DFT results

Task: estimate the r2SCAN meta-GGA result for LuYH₂O₂S₂ in Pm ((001) in-plane biaxial strain of -1.2%).
Answer: onset of strong absorption (10 per μm) 4.011 eV, reflectance at 589 nm 15.66 %, refractive index at 589 nm 2.310, extinction coefficient at 589 nm 0.000, refractive index at 193 nm 2.247 and extinction coefficient at 193 nm 1.375

Q: What does HSE06 hybrid DFT give for Ga₃BN₃P in Cm (9 GPa) (remark: doubtful)?
A: The calculated band gap is 0.54 eV.

Task: estimate the r2SCAN meta-GGA result for TiCo₆Si₄ in P6̄m2 (2 GPa).
Answer: volume 11.3 Å³ per atom

Q: What does TM give for PtSn₂HfS₈ in P3m1 (+3.6% biaxial (0001) strain at constant perpendicular cell length)?
A: The onset of strong absorption (10 per μm) is 1.847 eV, the reflectance at 589 nm is 33.74 %, the refractive index at 589 nm is 3.556, the extinction coefficient at 589 nm is 0.842, the refractive index at 193 nm is 2.300 and the extinction coefficient at 193 nm is 1.805.

Q: What does AM05 give for RbCl2 in I4/mmm (+3% biaxial strain in the (110) plane)?
A: The mean electron effective mass is 1.41 electron masses.

Q: What does r2SCAN meta-GGA give for NbInP₂O₈ in C2/m (3 GPa)?
A: The volume is 14.1 Å³ per atom.

Task: estimate the HSE06 hybrid DFT result for hexagonal Laves phase Mn2Co3Ge in P63/mmc (-0.5% biaxial strain in the (11-20) plane).
Answer: calculated band gap 0.00 eV

Task: estimate the r2SCAN+SOC result for Pt5AlGe in P4/mmm (on the lattice of Pt5InGe).
Answer: density of states within about 0.2 eV of the Fermi level 0.484 states/eV per atom